Computed values

formula; space group; case; theory; remark; result
NdAg6Zn6; Immm; (011) surface; DFT (r2SCAN); -; specific surface energy 1.10 J/m^2
tetragonal AsBiIn2; I-42d, #122; (102) surface; the study of adsorption in HSE06+D4 (starting from r²SCAN's structures); at this coverage; adsorption energy ΔE_H calculated with HSE06+D4 0.55 eV